First-principles data

r2SCAN+rVV10 on rescaled r2SCAN geometries predicts that He migration by the interstitial mechanism in NiAl (Pm-3m) (remark: not checked against measurements) has a migration barrier for diffusion in three dimensions (without zero-point energy) of 0.05 eV and a migration barrier for diffusion in three dimensions (with zero-point energy from r2SCAN) of 0.01 eV.
r²SCAN gives interstitial I diffusion in TiAlN2 (#141) (at rest I takes a site of N and pushes that atom out) (remark: not checked against measurements; the small cell strains the interstitial, raising its energy; the small cell strains the saddle, raising its energy; a lower path may have been missed; reaching this path from the most stable site may cost more) a migration barrier for diffusion in three dimensions (without zero-point energy) of 4.25 eV and a migration barrier for diffusion in three dimensions (with zero-point energy) of 4.24 eV.